DFT results

Task: estimate the r2SCAN meta-GGA result for Nb7Ni6 in R-3m (uniaxially strained by -1% along [1-100]).
Answer: atomic volume 14.2 A^3/atom

Task: estimate the r2SCAN meta-GGA result for Ca2S3Se3Sn4 in P2/m.
Answer: direction-averaged hole mass mh (harmonic mean) 0.184 m_0, isotropic shear modulus μ (Hill approximation) 31.93 GPa, Hill-averaged Young's modulus 80.36 GPa, ν (Hill average) 0.259 and polycrystalline P-wave velocity 4.547 km s⁻¹

Task: estimate the DFT (PBEsol) result for Co4Ni3Pt in Pmm2.
Answer: atomic volume 11.1 A^3/atom

Task: estimate the r2SCAN meta-GGA result for BaNiO6SbSr in F-43m.
Answer: lattice parameter a 7.929 Å, ρ 6.680 g/cc, mean nearest-neighbor separation 2.136 Å, distance from strontium to the closest atom in its first coordination shell 2.804 Å and largest Sr–ligand distance in the first coordination shell 2.804 Å

Task: estimate the DFT (PBEsol) result for Cu2HgS4Sn in I-42m (pressure: 6 GPa).
Answer: atomic volume 19.5 A^3/atom

Task: estimate the HSE06 hybrid DFT result for FeSi2Ta2 in P4/mbm (remark: doubtful: it includes the strain energy of another functional's geometry).
Answer: ΔEf -0.27 eV per atom

Task: estimate the r2SCAN+rVV10 result for AuInPd4 in Cmmm.
Answer: atomic volume 15.8 A^3/atom

Q: What does DFT (PBEsol) give for Co3FePd in P-1 (P-1-type order, 62% pairs of dissimilar atoms)?
A: The ΔEf is 0.07 eV per atom.